crystal; case; functional; remark; result
HfCp(NMe2)3 adsorbed on bare RuAl(110); non-dissociative adsorption, θ = 1.00 nm⁻²; r²SCAN+rVV10; "this method missed its lab check; partly dissociated, with a bond stretched by over 18%; at best metastable, as a reacted form is lower in r2SCAN+rVV10"; adsorbate binding energy Eb (more negative = stronger binding) -3.12 eV
RuCp2 adsorbed on bare Ge(100), with buckled dimers (p(2×2)); coverage 0.78 per nm², intact; RPA@PBEsol//r²SCAN+rVV10; "not checked against measurements; partly dissociated, with a bond stretched by over 18%"; adsorbate binding energy Eb (more negative = stronger binding) -1.15 eV
SiH2(NMe2)2 adsorbed on amorphous Al2O3 with 7.2 OH per nm²; coverage 0.90 per nm², intact; r²SCAN+rVV10; "not checked against measurements; one small patch, and a learned potential made the glass; the surface is metastable, as it has a lower form"; adsorbate binding energy Eb (more negative = stronger binding) -1.37 eV
N2H4 on F/Ir(111) at an F precoverage of 7.8 atoms/nm²; slab area 1.03 × 10⁻¹⁴ cm² per cell; optB88-vdW//rev-vdW-DF2; the same calculation in rev-vdW-DF2 missed its lab check on clean surfaces; "adsorption energy ΔE_ads (exothermic negative) -3.78 eV; ΔE_ads relative to the clean surface (positive = weaker adsorption) -2.14 eV"
C2F4 adsorbed on α-cristobalite SiO2(101) with 4.9 single silanols per nm²; coverage 0.61 per nm², intact; r²SCAN+rVV10; "this method missed its lab check; at best metastable, as a reacted form is lower in r2SCAN+rVV10"; adsorbate binding energy Eb (more negative = stronger binding) -0.35 eV
SiH3Cl adsorbed on amorphous HfO2 with 6.7 OH per nm²; coverage 0.84 per nm², intact; ωB97M-V//r²SCAN+rVV10; "not checked against measurements; one small patch, and a learned potential made the glass; at best metastable, as a reacted form is lower in r2SCAN+rVV10"; adsorbate binding energy Eb (more negative = stronger binding) -0.63 eV
Cl2 adsorbed on Si(100)-(2×1), with one NH2 and one H on each dimer, and every NH2 on the same side of the row; coverage 0.85 per nm², intact; r²SCAN+rVV10; "not checked against measurements; at best metastable, as a reacted form is lower in r2SCAN+rVV10"; adsorbate binding energy Eb (more negative = stronger binding) -0.66 eV
Si(nPr)(OMe)3 adsorbed on amorphous Si3N4 with 4.3 NH2 and 4.3 NH per nm²; non-dissociative adsorption, θ = 0.43 nm⁻²; RPBE-D3//r²SCAN+rVV10; "not checked against measurements; one small patch, and a learned potential made the glass; the surface is metastable, as it has a lower form"; adsorbate binding energy Eb (more negative = stronger binding) -0.91 eV
atomic O adsorbed on fluorinated monoclinic ZrO2(001), with 7.5 bridging F per nm²; 0.93 adsorbates per nm²; r²SCAN+rVV10; not checked against measurements; "adsorbate binding energy Eb (more negative = stronger binding) -2.09 eV; binding energy relative to ½ O2 (negative = more stable than ½ O2) 0.74 eV"
SiH3OC(CH3)(CHC(CH3)(O)) adsorbate on Mo(110); -; r²SCAN+rVV10//rev-vdW-DF2; "the same calculation in rev-vdW-DF2 missed its lab check; a lower, chelated state may have been missed; some starts fell apart, so it may be short-lived"; "adsorption energy ΔE_ads (exothermic negative) -4.87 eV; ΔE_form (ref. CH4(g), H2O(g), SiH4(g), H2(g)) 0.96 eV"
CH3N(CH3)CH2C(CH3)O/Ni(111); -; rev-vdW-DF2; this method missed its lab check; "adsorption energy ΔE_ads (exothermic negative) -1.60 eV; ΔE_form (ref. CH4(g), H2O(g), NH3(g), H2(g)) 3.82 eV"
Ni(Me-amd)2 adsorbed on Ni/Si-terminated NiSi(111) precovered with 2.6 Si per nm²; 1.54 nm² cell, Me-amd: N,N'-dimethylacetamidinate; rev-vdW-DF2; "this method missed its lab check on clean surfaces; the surface itself rearranges"; "adsorption energy ΔE_ads (exothermic negative) -3.66 eV; ΔE_ads relative to the clean surface (positive = weaker adsorption) 1.21 eV"
MoOBr3 adsorbed on Si-terminated hexagonal MoSi2(10-11); -; optB88-vdW//rev-vdW-DF2; "the same calculation in rev-vdW-DF2 missed its lab check; the surface itself rearranges; some starts fell apart, so it may be short-lived"; "adsorption energy ΔE_ads (exothermic negative) -3.42 eV; ΔEf [Mo(s), HBr(g), H2O(g), H2(g) reference] -4.44 eV"
ZnF2/Ru(0001); -; rev-vdW-DF2; this method missed its lab check; "adsorption energy ΔE_ads (exothermic negative) -1.83 eV; formation energy E_f with respect to solid zinc and gaseous HF and H2 -1.41 eV"
H2O(ads) on TiN(111) with NH termination, one NH on every next nitrogen lattice site; non-dissociative adsorption, θ = 1.08 nm⁻²; RPA@PBEsol//r²SCAN+rVV10; "not checked against measurements; an idealized termination"; adsorbate binding energy Eb (more negative = stronger binding) -0.22 eV
AlMe2Cl adsorbed on bare AlN(10-10); coverage 1.08 per nm², intact; RPA@PBEsol//r²SCAN+rVV10; "not checked against measurements; counts from the monomer, though the vapour can be largely dimers; at best metastable, as a reacted form is lower in r2SCAN+rVV10"; adsorbate binding energy Eb (more negative = stronger binding) -3.06 eV
MoO2Cl2 adsorbed on hydroxylated anatase TiO2(001) with 4.7 × 10¹⁴ terminal OH per cm²; non-dissociative adsorption, θ = 0.78 nm⁻²; rev-vdW-DF2//r²SCAN+rVV10; "not checked against measurements; distant slab atoms move, so it may depend on the cell's size; the real surface's reconstruction is left out"; adsorbate binding energy Eb (more negative = stronger binding) -0.88 eV
adsorbed Si2H6 on an isolated S-deficient MoS2 monolayer, one out of every 16 upper-face S atoms being absent; non-dissociative adsorption, θ = 0.72 nm⁻²; RPBE-D3//r²SCAN+rVV10; "not checked against measurements; at best metastable, as a reacted form is lower in r2SCAN+rVV10"; adsorbate binding energy Eb (more negative = stronger binding) -0.40 eV
TiCl3 on a C54 TiSi2(131) surface terminated by both Si and Ti atoms (indexed with a < b < c); -; RPBE//rev-vdW-DF2; the same calculation in rev-vdW-DF2 missed its lab check; "adsorption energy ΔE_ads (exothermic negative) -3.15 eV; formation energy E_f with respect to solid titanium and gaseous HCl and H2 -5.98 eV"
Hf(NEtMe)4 adsorbed on bare Pt(111); non-dissociative adsorption, θ = 0.60 nm⁻²; rev-vdW-DF2; the same calculation in r2SCAN+rVV10 missed its lab check; adsorbate binding energy Eb (more negative = stronger binding) -3.56 eV
H2O on clean tetragonal SrTiO3(001) with an outermost SrO layer; non-dissociative adsorption, θ = 0.83 nm⁻²; RPBE-D3//r²SCAN+rVV10; "the real surface's reconstruction is left out; at best metastable, as a reacted form is lower in r2SCAN+rVV10"; adsorbate binding energy Eb (more negative = stronger binding) -0.90 eV
HF adsorption on fluorinated bixbyite In2O3(111), F coverage 10.1 nm⁻²; non-dissociative adsorption, θ = 0.56 nm⁻²; RPBE-D3//r²SCAN+rVV10; "not checked against measurements; one of several forms of this termination"; adsorbate binding energy Eb (more negative = stronger binding) -0.77 eV